| Formula | Space group | Method | Energy of Mn²⁺'s emission from r2SCAN+U [eV] |
|---|---|---|---|
| AgZn<sub>2</sub>GaS<sub>4</sub> | I-42m | r2SCAN+U, scaled to measurement | 2.01 |